Calculated properties

| Crystal | Space group | Case | Method | Remark | CBM depth below vacuum [eV] | lab value |
|---|---|---|---|---|---|---|
| ferroelectric orthorhombic hafnium oxide | - | (100) surface plane, 10.5 Å thick layer | rev-vdW-DF2 | - | 3.24 | HfO2 (phase not stated): electron affinity = 2.7 eV |
| m-zirconia | - | (001) surface plane, 10.4 Å thick layer | PBE | - | 3.42 | ZrO2 (phase not stated): electron affinity = 2.5 eV |
| ordered In0.25Ga0.75Se | Cm, monoclinic | atomically thin sheet, 2-layer stack | HSE06@PBE | doubtful | 3.94 | - |
| Br1 Ge2 P1 | - | atomically thin sheet | PBE | - | 4.34 | - |
| rock-salt cesium bromide | Fm-3m, cubic | (001) surface plane, 10.8 Å thick layer | revPBE+D3(BJ) | - | 1.10 | - |
| ordered Mg0.5Zn0.5O | P3m1, trigonal | (11-20) surface plane, 4.9 Å thick layer | HSE06@PBE | - | 3.17 | - |
| BiSbSeTe2 | - | neutral Sb-on-Bi antisite in a sheet, 35-atom cell | PBE | - | 4.51 | - |
| tellurium dioxide | - | film, in (001) orientation,, approx. thickness 9 Å, Si instead of the outermost Te | HSE06@PBE | - | 2.69 | - |